DFT results

[SevenNet-0 (machine-learned potential)] trigonal ZrHf₂C₃ (P3̄m1): V/N = 13 A^3/atom
[GFN1-xTB (tight binding)] orthorhombic SbB₅N₆ (Amm2): V/N = 10 A^3/atom